Crystal & Space group & Theory & Remark & Energy of mixing ΔE_mix (reference states: GeI2 and CdI2, both in space group R-3m) [meV atom⁻¹] \\
\hline
Cd3GeI8 & R-3m & DFT-LDA & doubtful: it includes the strain energy of another functional's geometry & 4.195 \\